[DLPNO-CCSD(T)/CBS//B3LYP-D4 plus ωB97M-V/SMD solvation] aqueous-phase reaction between HF and SiF3(OSi(OSiH3)3) producing SiF4 and Si(OH)(OSiH3)3, solutes in molecular (undissociated) form, 1 M in pure water, implicit solvation only (remark: checked against only a few measurements; the continuum hydrates HF too weakly): Gibbs energy of reaction at 25 °C = -17.5 kJ/mol
[PBE0-D3(BJ)/SMD//B3LYP-D4] process HF + SiF2(OH)(OSiH3) → SiH3(OH) + SiF3(OH) in the aqueous phase, solutes in molecular (undissociated) form, 1 M in pure water, implicit solvation only (remark: checked against only a few measurements; the continuum hydrates HF too weakly): Gibbs energy of reaction at 25 °C = -17.5 kJ/mol